DFT results

crystal; space group; case; experiment; functional; result
B20 RhGe; P2₁3; -; "a = 4.862 Å (FeSi type (B20)); RhGe (Pnma): density = 9.7 g/cm³ (calculated from X-ray cell)"; PBEsol; "lattice constant a 4.844 Å; density 10.26 g/cm³; mean distance to the nearest neighbour 2.458 Å"
Cs2PtCl2Br2; Pmm2; -; -; r2SCAN; "lattice constant a 4.841 Å; lattice constant b 7.593 Å; lattice constant c 7.585 Å; density 4.119 g/cm³; mean distance to the nearest neighbour 2.714 Å; shortest distance from Cs to its first shell of neighbours 3.547 Å"
ZrS₂; P6₃mc; (0001)-plane biaxial strain: -4.5%; unstrained ZrS2 (hexagonal, P-3m1): density = 3.82 g/cm³ (298 K); HSE06+D3; "lattice constant a 3.498 Å; lattice constant c 12.34 Å; density 3.945 g/cm³; mean distance to the nearest neighbour 2.522 Å; shortest distance from S to its first shell of neighbours 2.521 Å; longest distance from S to its first shell of neighbours 2.522 Å"
wurtzite CdS; -; -; a = 5.83 Å, density = 4.87 g/cm³; r2SCAN; "lattice constant a 4.164 Å; lattice constant c 6.765 Å; density 4.723 g/cm³; mean distance to the nearest neighbour 2.544 Å; shortest distance from S to its first shell of neighbours 2.544 Å; longest distance from S to its first shell of neighbours 2.550 Å"